Ag₂AlGaO₄ (P2/m) was studied in DFT-r2SCAN (remark: doubtful), where its directionally averaged hole effective mass (harmonic mean) equals 0.801 m_e.
Within DFT-r2SCAN, Sr6SbP5 (P31m) is found to have a directionally averaged hole effective mass (harmonic mean) of 0.583 m_e.
Li₂Al₂SeS₃ (Amm2) (50% unlike-species pairs, P1 ordering) was studied in BLYP (remark: doubtful), where its directionally averaged hole effective mass (harmonic mean) equals 1.484 m_e.
ZnAl₄As₄S (R3m) was studied in SG4, where its directionally averaged hole effective mass (harmonic mean) equals 0.290 m_e.
Within DFT-PBEsol, B-type yttrium(III) oxide (remark: doubtful) is found to have a directionally averaged hole effective mass (harmonic mean) of 1.267 m_e.
Within DFT-r2SCAN, Rb₂VBr₂I₄ (I4/mmm) is found to have a directionally averaged hole effective mass (harmonic mean) of 0.897 m_e and a largest single-site spin moment (m_max) of 1.153 μB.
Within DFT-r2SCAN, InLu₅N₆ (C2/m) is found to have a directionally averaged hole effective mass (harmonic mean) of 0.406 m_e.
Ba3SrGe2O6 (P-3m1) was studied in EV93, where its directionally averaged hole effective mass (harmonic mean) equals 1.145 m_e.
Sc2InAlN4 (P4mm) was studied in DFT-PBEsol (remark: doubtful: the gap is so narrow that the bands may be inverted), where its directionally averaged hole effective mass (harmonic mean) equals 0.609 m_e.
CaTlInPbCl₆ (R3) was studied in DFT-r2SCAN (remark: doubtful), where its directionally averaged hole effective mass (harmonic mean) equals 4.185 m_e.
SrPS₄ (P-1) was studied in DFT-PBEsol, where its directionally averaged hole effective mass (harmonic mean) equals 0.778 m_e.
Within r2SCAN+SOC, 2H-strontium nickelate is found to have a directionally averaged hole effective mass (harmonic mean) of 3.702 m_e.
Cs₂RbFeF₆ (I4/m) was studied in DFT-PBEsol (remark: doubtful), where its directionally averaged hole effective mass (harmonic mean) equals 2.747 m_e.
SrGe₂I₆ (C2/m) (biaxially strained by -2% in the (001) plane) was studied in mBEEF (remark: doubtful), where its directionally averaged hole effective mass (harmonic mean) equals 1.068 m_e.
SrAuO₂ (C2/m) (uniaxial strain ε = -0.5% along [010]) was studied in DFT-r2SCAN (remark: doubtful), where its directionally averaged hole effective mass (harmonic mean) equals 1.448 m_e.
potassium pentachlorooxomolybdate(V) (K₂MoOCl₅) (I4mm) was studied in DFT-r2SCAN, where its directionally averaged hole effective mass (harmonic mean) equals 2.156 m_e and its largest single-site spin moment (m_max) equals 0.881 μB.
Within r2SCAN+D3(BJ), Sc2Si4O11 (P-1) (+0.8% uniaxial strain along [100]) (remark: doubtful) is found to have a directionally averaged hole effective mass (harmonic mean) of 5.720 m_e.
MgZnS2 (Pmc21) (-2.4% uniaxial strain along [010]) was studied in PBEsol+D3(BJ), where its directionally averaged hole effective mass (harmonic mean) equals 0.607 m_e.
Within DFT-PBEsol, BeMn₃Te₄ (P-4m2) (under uniaxial strain of +2.25% in the [110] direction, other dimensions fixed) is found to have a directionally averaged hole effective mass (harmonic mean) of 0.830 m_e, a largest single-site spin moment (m_max) of 4.116 μB, an elastic strain energy of 2.301 meV atom⁻¹ and a uniaxial stress σ (positive in tension) of 1.252 GPa.
FrRb2VTe4 (I-42m) was studied in SOGGA11, where its directionally averaged hole effective mass (harmonic mean) equals 1.921 m_e.
elemental nitrogen (N) (Immm) (pressurized to 1.5 GPa) was studied in r2SCAN+D3(BJ) (remark: doubtful), where its directionally averaged hole effective mass (harmonic mean) equals 4.059 m_e.
Al₄SnGeTe₂ (I-4) (uniaxial strain ε = +1.2% along [110]) was studied in DFT-PBEsol, where its directionally averaged hole effective mass (harmonic mean) equals 0.183 m_e, its elastic strain energy equals 0.845 meV atom⁻¹ and its uniaxial stress σ (positive in tension) equals 0.823 GPa.
Within DFT (LDA), Sn₃Br₄I₂ (P-3m1) (+2% (0001) biaxial strain, out-of-plane dimension fixed) is found to have a directionally averaged hole effective mass (harmonic mean) of 1.151 m_e.
Within r2SCAN+D3(BJ), HfSeHBr (R3m) is found to have a directionally averaged hole effective mass (harmonic mean) of 0.707 m_e, a Voigt–Reuss–Hill shear modulus of 26.54 GPa, an E_VRH of 66.27 GPa, a C11 of 163.5 GPa and a C12 of 44.48 GPa.